First-principles data

Compound  System  Theory  Remark  Result
Ru(cyclo[CCHCHCHCHCH])(chd)* → Ru(chd)* + cyclo[CCHCHCHCHCH]* on Ru(101̄1)  chd: 1,3-cyclohexadiene  r2SCAN+rVV10//rev-vdW-DF2  the same calculation in rev-vdW-DF2 missed its lab check  reaction barrier measured from the adsorbed reactant 0.72 eV
the reaction AlH2(acac)* → AlH2* + acac* on Mo(110)  acac: acetylacetonate  r2SCAN+rVV10//rev-vdW-DF2  the same calculation in rev-vdW-DF2 missed its lab check; DFT didn't follow the whole path  reaction barrier measured from the adsorbed reactant 0.38 eV; ETS relative to the gas-phase reactant -3.55 eV